| formula | space group | system | method | remark | result |
|---|---|---|---|---|---|
| NNb | P-6m2, hexagonal | Ir_N | PBEsol on r2SCAN geometries | not checked against measurements | solution energy of Ir relative to bulk Ir and N2 9.72 eV |
| N3Ta4 | I4/mmm, tetragonal | Sb_N, defect rock-salt structure with ordered vacancies, lowest of the crystallographically distinct sites | optB86b-vdW on r2SCAN geometries | not checked against measurements | solution energy of Sb relative to bulk Sb and N2 9.89 eV |
| yttrium interstitial in hydrogenated SiCN glass, 21 at.% hydrogen | - | +2 charge state, Fermi level at the middle of the gap, averaged over supercells using the most stable site in each | PBEsol on r2SCAN geometries | not checked against measurements; the glass is a bond-switching model; the guest binds to a flaw of the glass in some cells; the glass settled further in some cells; charge or spin leaves the guest in some cells | dissolution energy relative to bulk Y -1.19 eV; solution energy relative to a free yttrium atom -5.80 eV |
| yttrium interstitial in amorphous Ta50C25N25 | - | optimized from starting points in the largest free-volume pockets, avg. over sites | RPBE on r2SCAN geometries | not checked against measurements; a learned potential made the glass; an estimate, as the glass settled further at some sites | dissolution energy relative to bulk Y -0.28 eV |
| NbC | Fm-3m | N trapped at a vacancy of C, N next to 6 Nb, including the vacancy's formation, N taken from NH3 with release of H2, removed C referred to the pure element | PBEsol on rescaled r2SCAN geometries | not checked against measurements; the defect's cell may have distorted, which slightly raises its energy | energy of solution ΔE_sol (ZPE not included) 0.15 eV; solution energy including r2SCAN zero-point energy -0.29 eV |
| N6Ta5 | P63/mcm, hexagonal | In_i | r2SCAN | not checked against measurements; the ideal crystal is unstable in this method; it pushes an atom of Ta off its site | dissolution energy of In, referenced to bulk In 4.64 eV |
| SiTi | Pnma, orthorhombic | W_Si, Δμi ≤ 0 and vacancy E_f ≥ 0 as the only bounds on the rich limits, no limits from other compounds | PBEsol on r2SCAN geometries | not checked against measurements | defect formation energy of dissolved W, Ti-rich chemical potentials, bulk W reference 1.69 eV; defect formation energy of dissolved W, Si-rich chemical potentials, bulk W reference 3.40 eV |
| an extra Ni atom in amorphous MgAl2O4 | - | charge +3, Fermi level at mid-gap, mean over cells' lowest sites | PBEsol on r2SCAN geometries | not checked against measurements; a learned potential made the glass; charge or spin leaves the guest in some cells | dissolution energy relative to bulk Ni 4.93 eV; solution energy relative to a free nickel atom -0.53 eV |
| manganese interstitial in hydrogenated SiCN glass, 39 at.% hydrogen | - | +2 charge state, Fermi level at the middle of the gap, averaged over supercells using the most stable site in each | HSE06 on r2SCAN geometries | not checked against measurements; the glass is a bond-switching model; the glass settled further in some cells | solution energy relative to a free manganese atom -0.24 eV |
| extra Ni atom in organosilicate glass (SiCOH) with CH2 as a quarter of its bridges | - | +1 charge state, Fermi level at the middle of the gap, averaged over supercells using the most stable site in each | r2SCAN+rVV10 on r2SCAN geometries | not checked against measurements; the glass is a bond-switching model | dissolution energy relative to bulk Ni 2.86 eV; solution energy relative to a free nickel atom -1.99 eV |
| Nb2N | P-31m | O trapped at a vacancy of Nb, O next to 5 Nb and 2 N, including the vacancy's formation, O taken from H2O with release of H2, removed Nb referred to the pure element | r2SCAN+rVV10 on rescaled r2SCAN geometries | not checked against measurements | energy of solution ΔE_sol (ZPE not included) 1.57 eV; solution energy including r2SCAN zero-point energy 1.35 eV |
| MgAl2O4 (amorphous) | - | one N2 molecule, site of lowest insertion energy in one supercell, nearest atom of the unperturbed glass 1.59 Å from its center, tightest contact N–Mg 2.27 Å | r2SCAN on r2SCAN+rVV10 geometries | not checked against measurements; a learned potential made the glass; bonds of the glass change | binding energy of the dissolved species in the host (free gas as zero, negative if bound) 1.25 eV |
| RuSi | Pm-3m, cubic | Cu_i | r2SCAN | not checked against measurements | dissolution energy of Cu, referenced to bulk Cu 6.43 eV |
| an extra Ru atom in amorphous TiSi2O6 | - | charge +2, Fermi level at mid-gap, mean over cells' lowest sites | r2SCAN | not checked against measurements; a learned potential made the glass | dissolution energy relative to bulk Ru 2.11 eV; solution energy relative to a free ruthenium atom -4.17 eV |
| extra Mn atom in organosilicate glass (SiCOH) with one methyl group to each Si | - | +1 charge state, Fermi level at the middle of the gap, averaged over supercells using the most stable site in each | r2SCAN | not checked against measurements; the glass is a bond-switching model | dissolution energy relative to bulk Mn 2.40 eV; solution energy relative to a free manganese atom -0.83 eV |
| amorphous Si40O70 cell representing SiOₓ at x = 1.75 | - | one triplet O2 molecule, site of lowest insertion energy in one supercell, nearest atom of the unperturbed glass 3.24 Å from its center, tightest contact O–O 3.17 Å | PBE0-D3(BJ) on r2SCAN+rVV10 geometries | not checked against measurements; the glass is a bond-switching model; the search can miss sites where the gas takes an electron or reacts | binding energy of the dissolved species in the host (free gas as zero, negative if bound) -0.25 eV |